First-principles data

Compound; Symmetry; Functional; Result
Ca4RuSn; C2/c; DFT (r2SCAN); density of states at the Fermi level 0.50 per eV per atom
Rb2UI6; P21/c; r2SCAN+U; "average QTAIM atomic volume of Rb 31.1 Å³; average QTAIM atomic volume of U 21.9 Å³; average QTAIM atomic volume of I 56.0 Å³"
Zn₂CoF₆; C2/c; r2SCAN+U; "logarithmic derivative of the magnetic moment with respect to volume 0.01; bulk modulus B 65.2 GPa"
DyPt₈P₂; C2/m; DFT (r2SCAN); ρλ along the worst axis 23.4 ×10⁻¹⁶ Ω m²
La₆Sb₂PSe₃; C2/m; r2SCAN+rVV10; "Bader partial charge averaged over La sites 1.59 e; Bader partial charge averaged over Sb sites -1.65 e; Bader partial charge averaged over P sites -1.89 e; Bader partial charge averaged over Se sites -1.45 e"
ordered Cs₀.₅Rb₀.₅Au; Amm2; r2SCAN shifted to the HSE06 gap + spin-orbit coupling; "long-wavelength index of refraction 3.13; clamped-ion dielectric permittivity ε(∞) 9.78; refractive index at a wavelength of 589 nm 2.73; birefringence Δn at long wavelengths 1.159; birefringence at 589 nm 0.665; E_onset (direct absorption, α = 1/μm) 0.44 eV"
NiGaSn; F4̄3m; DFT (r2SCAN); "imaginary part of the interband dielectric function at 3 eV 10; imaginary part of the interband dielectric function at 5 eV 8.8"
Y₃InSe₆; Cmc2₁; r2SCAN+rVV10; "Y 4d PDOS per atom integrated over occupied states 1.7; In 5s PDOS per atom integrated over occupied states 1.0; centroid of the occupied In 5s PDOS (E_VBM = 0) -6.18 eV; In 5p PDOS per atom integrated over occupied states 1.6; Se 4p PDOS per atom integrated over occupied states 4.7; centroid of the occupied Se 4p PDOS (E_VBM = 0) -2.13 eV"